crystal & space group & case & theory & remark & result \\
\hline
Ga3P2As & Cm, #8 & Hg_{Ga} center (site 6 of 6), 16.7% Hg substitution & PBEsol & - & calculated widest gap near the Fermi level 0.305 eV; calculated gap between filled and empty levels 0.000 eV \\
BeZn2S2Se & P3m1 & (11-20) surface, 5.6 Å film & r2SCAN & - & electron affinity 3.58 eV \\
Ti-Ir-Al compound Ti6Ir7Al16 & Fm-3m, #225 & - & PET-OMAD-S (machine-learned potential) & - & formation energy -0.74 eV per atom \\
tetragonal BaTiO3 & P4mm & neutral Ba vacancy, under -2.4% of biaxial strain in the (001) plane, 30-atom cell & PBE & - & mean outward shift of the defect site's first shell of neighbours 0.062 Å; largest shift of a host atom 0.110 Å \\
Heusler LiAg2In (110) & Fm-3m, #225 & slab thickness = 7.1 Å & PBE & doubtful: the cell's symmetry or starting geometry may have kept it from a lower structure & work function 4.10 eV \\
TiMoSe2Te2 & P3m1, #156 & neutral V_{Te} center (next to 3 Ti), 24-atom supercell, referenced to the pure elements & MACE-MPA-0 (machine-learned potential) & doubtful: it includes the strain energy of another functional's geometry & formation energy 0.84 eV \\
IrPt2Pd2Ni3Si4 & Pm, #6 & - & PBE & - & formation energy -0.58 eV per atom \\
HfZr & P-6m2 & (11-20) surface, 9.5 Å film & PBEsol & - & calculated band gap 0.00 eV \\